First-principles data

Calculations on adsorbed CO on a dried amorphous SiO2 surface having strained, exposed Si atoms and 1.4 free OH groups per nm² (coverage 0.69 per nm², reacted: its C on 1 O and 1 Si, inserted into a surface bond, and in the surface 1 Si-O bond opened) with rev-vdW-DF2//r2SCAN+rVV10 (remark: the same calculation in r2SCAN+rVV10 missed its lab check; one small patch, and a learned potential made the glass; the surface is metastable, as it has a lower form; other products may be lower) yield a reactive adsorption energy from the gas (negative if exothermic) of -0.64 eV. Calculations on Ti(NMe2)4 adsorbed on Si(100)-(2×1), with one F on each dimer atom (coverage 0.85 per nm², reacted: split into TiC6H18N3F (with F from the surface, unbound) and C2H6N (on Si), 1 Ti-N bond opened) with HSE06-D3//r2SCAN+rVV10 (remark: not checked against measurements; other products may be lower) yield a reactive adsorption energy from the gas (negative if exothermic) of -1.72 eV. With HSE06-D3//r2SCAN+rVV10, we obtain for HfCl4 adsorbed on hydroxylated m-HfO2(-111), 2.3 terminal + 2.3 bridging OH nm⁻² (coverage 0.76 per nm², reacted: split into HfCl3 (on Hf and O) and Cl (on Hf), 1 Hf-Cl bond opened) (remark: not checked against measurements; other products may be lower) a reactive adsorption energy from the gas (negative if exothermic) of -3.46 eV. Calculations on HF adsorbed on hydroxylated α-Al2O3(1-102), with 4.1 terminal OH and 4.1 bridging OH per nm² (coverage 0.82 per nm², reacted: split into F (on Al) and H (on O), 1 F-H bond opened) with r2SCAN+rVV10 (remark: not checked against measurements) yield a reactive adsorption energy from the gas (negative if exothermic) of -2.61 eV. With ωB97M-V//r2SCAN+rVV10, we obtain for CF2 adsorbed on fluorinated bixbyite Y2O3(111), with 3.1 bridging F per nm² (coverage 0.52 per nm², reacted: split into CF (on O and Y) and F (on Y), 1 C-F bond opened) (remark: not checked against measurements; other products may be lower) a reactive adsorption energy from the gas (negative if exothermic) of -3.22 eV. Calculations on GeH4 adsorbed on bare Ta(110) (coverage 0.81 per nm², reacted: split into GeH (on Ta) and 3 × H (on Ta), 3 Ge-H bonds opened) with r2SCAN+rVV10 (remark: this method missed its lab check) yield a reactive adsorption energy from the gas (negative if exothermic) of -5.50 eV. Calculations on H2S on the bare AlN(10-10) surface (coverage 1.08 per nm², reacted: split into SH (on Al) and H (on N), 1 S-H bond opened) with HSE06-D3//r2SCAN+rVV10 (remark: not checked against measurements) yield a reactive adsorption energy from the gas (negative if exothermic) of -3.04 eV. Calculations on butanal adsorbed on Ru(0001), with a full layer of H in fcc hollows (coverage 0.99 per nm², reacted: C4H9O (with H from the surface, on Ru)) with r2SCAN+rVV10 (remark: not checked against measurements; other products may be lower) yield a reactive adsorption energy from the gas (negative if exothermic) of -1.18 eV. Calculations on SiMe2Cl2 adsorbed on bare TiN(100) (coverage 0.86 per nm², reacted: split into SiC2H6Cl (on Ti) and Cl (on Ti), 1 Si-Cl bond opened) with r2SCAN+rVV10 (remark: this method missed its lab check; other products may be lower) yield a reactive adsorption energy from the gas (negative if exothermic) of -1.78 eV. Calculations on SiMe2Cl2 adsorbed on bare anatase TiO2(101) (coverage 0.86 per nm², reacted: split into SiC2H6Cl (on O and Ti) and Cl (on Ti), 1 Si-Cl bond opened) with HSE06-D3//r2SCAN+rVV10 (remark: not checked against measurements; other products may be lower) yield a reactive adsorption energy from the gas (negative if exothermic) of -1.69 eV. With HSE06-D3//r2SCAN+rVV10, we obtain for SiF4 adsorbate on an unpassivated Si0.5Ge0.5(100) substrate, p(2×2) buckled-dimer reconstruction (coverage 0.82 per nm², reacted: split into SiF3 (on Ge) and F (on Si), 1 Si-F bond opened) (remark: the same calculation in r2SCAN+rVV10 missed its lab check; one random arrangement of the alloy; other products may be lower) a reactive adsorption energy from the gas (negative if exothermic) of -1.52 eV. Calculations on Ta(NMe2)5 adsorbed on bare Ge(100), with buckled dimers (p(2×2)) (coverage 0.78 per nm², reacted: split into TaC8H24N4 (on Ge) and C2H6N (on Ge), 1 Ta-N bond opened) with rev-vdW-DF2//r2SCAN+rVV10 (remark: the same calculation in r2SCAN+rVV10 missed its lab check; other products may be lower) yield a reactive adsorption energy from the gas (negative if exothermic) of -1.63 eV.